reaction of adsorbed HfI4 with adsorbed SiI3 to adsorbed HfI3 and adsorbed SiI4 on Si-terminated HfSi(210) (axes b < c < a)
functional: rev-vdW-DF2
remark: close to its periodic image, so may depend on the cell's size; the barrier may be too low, as DFT didn't follow the whole path; a much lower path may exist
r(Hf···I) of the scissile bond in the transition structure: 3.97 angstrom
forming I-Si bond distance at the TS: 3.12 angstrom
magnitude of the imaginary frequency at the transition state in the rigid-slab approximation: 33 cm-1
net QTAIM charge on the adsorbate in the transition state: -1.15 e
ZPE(TS) − ZPE(reactant state): 0.00 eV